DFT results

Within r2SCAN, for the best-conducting or the mean polarisation, intermetallic Th$_2$Rh$_2$Hg in P4/mbm, No. 127 (remark: above a zero of ε1 at 0.86 eV that is too damped to count) is found to have a lowest plasmon excitation energy (polarization-averaged or polarized along the best-conducting direction) of 13.44 eV.